Formula  Symmetry  Case  Theory  Remark  Critical defect concentration for a 10% drop in κL at 300 K [per cm³]  Critical defect concentration for a 50% drop in κL at 300 K [per cm³]
4H-SiC  -  iridium replacing carbon (IrC), 4H polytype, quasi-cubic (k) C site, charge +1, no free-carrier scattering, averaged over directions  PBEsol (partly with r²SCAN force constants) + T-matrix and Boltzmann transport  the same calculation in r2SCAN missed its lab check on dopants that give free carriers; the defect's scattering is probably a little low; from a small supercell, whose images affect the defect strongly  1.7e+18  3.3e+19
C  Fd-3m  Pt on C's site, charge +2, no free-carrier scattering  HSE06 (partly with r²SCAN force constants) + T-matrix and Boltzmann transport  the same calculation in r2SCAN missed its lab check on dopants that give free carriers; from a small supercell, whose images affect the defect strongly  1.3e+18  1.8e+19
corundum (Al2O3)  -  magnesium interstitial defect (Mg_{i}), charge +2, no free-carrier scattering, averaged over directions  PBEsol (partly with r²SCAN force constants) + T-matrix and Boltzmann transport  the same calculation in r2SCAN missed its lab check on dopants that give free carriers; the defect's scattering is probably a little low  4.6e+19  8.9e+20
wurtzite AlN  No. 186  sulfur replacing nitrogen (SN), charge +1, no free-carrier scattering, averaged over directions  PBEsol (partly with r²SCAN force constants) + T-matrix and Boltzmann transport  the same calculation in r2SCAN missed its lab check on dopants that give free carriers; the defect's scattering is probably a little low  7.8e+18  1.4e+20